DFT results

At the r2SCAN meta-GGA level, PdPtZr2 (Pmn2_1, #31) shows a plasma frequency of 3.00 eV, a v_F,rms of 3.14 ×10⁵ m/s, an electrical resistivity times electron MFP of 18.5 ×10⁻¹⁶ Ω m², a ħω_p,min of 2.70 eV, a Drude plasma energy (maximum over directions) of 3.26 eV and a product of bulk resistivity and mean free path (ρ_0λ) along the optimal axis of 15.9 ×10⁻¹⁶ Ω m². According to r2SCAN+rVV10, BiCa2Cl8Na (P2/m, #10) has a Na-site V_zz of -0.46 ×10²¹ V/m², an EFG asymmetry parameter η at the Na site of 0.72, a Na quadrupolar coupling constant C_Q (absolute value) of 1.14 MHz, a highest Na NQR frequency of 0.620 MHz, a Ca-site V_zz of -0.84 ×10²¹ V/m² and an EFG asymmetry parameter η at the Ca site of 0.24.